Simulation summary

Ga4Ba3Ge2 in C2/m, no. 12 ((001)-plane biaxial strain: +0.75%) was studied in PBEsol, where its average DOS within approximately ±0.2 eV of the Fermi level equals 0.454 states/eV per atom, its elastic strain energy equals 0.953 meV/atom and its average in-plane stress (σ_xx + σ_yy)/2 (tensile > 0) equals 0.740 GPa.
ZnMg4Te5 in R-3m, no. 166 was studied in vdW-DF-C09, where its average DOS within approximately ±0.2 eV of the Fermi level equals 0.165 states/eV per atom.